First-principles data

Task: estimate the r²SCAN result for cubic YTaFe₄ in #216.
Answer: sizes of spin moments (with spin-orbit coupling, Y) 0.36 μB, sizes of spin moments (with spin-orbit coupling, Ta) 1.05 μB, sizes of spin moments (with spin-orbit coupling, Fe) 2.53 μB and net spin moment (with spin-orbit coupling) 7.37 μB per formula unit

Task: estimate the r2SCAN+rVV10 result for monoclinic K₂SrNpSe₄ in #10.
Answer: sizes of spin moments (with spin-orbit coupling, Np) 2.90 μB

Q: What does r2SCAN+rVV10 give for trigonal VMoTeSe₃ in #156?
A: The sizes of spin moments (with spin-orbit coupling, V) is 1.11 μB and the net spin moment (with spin-orbit coupling) is 1.01 μB per formula unit.

Q: What does r2SCAN+U give for cubic PuSb₄O₁₂ in #204?
A: The sizes of spin moments (with spin-orbit coupling, Pu) is 3.68 μB and the net spin moment (with spin-orbit coupling) is 3.87 μB per formula unit.

Q: What does r²SCAN give for Cs2TlCu2F7 in I4/mmm?
A: The sizes of spin moments (with spin-orbit coupling, Cu) is 0.75 μB.

Task: estimate the r²SCAN result for tetragonal HfTi₄In₅ in #123.
Answer: sizes of spin moments (with spin-orbit coupling, Ti) 0.87 μB

Q: What does r2SCAN+U give for trigonal Bi₂Cu₉Ti₁₂O₃₆ in #147?
A: The sizes of spin moments (with spin-orbit coupling, Cu) is 0.69 μB.

Q: What does r²SCAN give for orthorhombic Ce₃PbSn₆ in #65?
A: The sizes of spin moments (with spin-orbit coupling, Ce) is 0.96 μB.

Q: What does r2SCAN+rVV10 give for monoclinic K₃Pa₂NpSe₆ in #12?
A: The sizes of spin moments (with spin-orbit coupling, Pa) is 1.22 μB and the sizes of spin moments (with spin-orbit coupling, Np) is 3.65 μB.

Task: estimate the r²SCAN result for tetragonal Sr₂Ca₃Bi₂Cu₄O₁₂ in #139.
Answer: sizes of spin moments (with spin-orbit coupling, Cu) 0.39 μB

Q: What does r2SCAN+U give for tetragonal CrTiWO₆ in #102?
A: The sizes of spin moments (with spin-orbit coupling, Cr) is 2.45 μB, the sizes of spin moments (with spin-orbit coupling, W) is 0.46 μB and the net spin moment (with spin-orbit coupling) is 3.98 μB per formula unit.

Task: estimate the r²SCAN result for monoclinic Ce₃Th₂PaN₆ in #12.
Answer: sizes of spin moments (with spin-orbit coupling, Ce) 0.71 μB

Task: estimate the r²SCAN result for tetragonal Zr₂Co₂Sn in #127.
Answer: sizes of spin moments (with spin-orbit coupling, Co) 1.44 μB

Q: What does r²SCAN give for monoclinic Ce₂PuZrN₄ in #10?
A: The sizes of spin moments (with spin-orbit coupling, Pu) is 3.90 μB.

Q: What does r²SCAN give for hexagonal Sc₆Sn₂Sb in #189?
A: The sizes of spin moments (with spin-orbit coupling, Sc) is 0.56 μB and the net spin moment (with spin-orbit coupling) is 5.76 μB per formula unit.

Q: What does r2SCAN+U+rVV10 give for monoclinic Cs₂Tl₂MnCl₆ in #12?
A: The sizes of spin moments (with spin-orbit coupling, Mn) is 4.52 μB and the net spin moment (with spin-orbit coupling) is 5.00 μB per formula unit.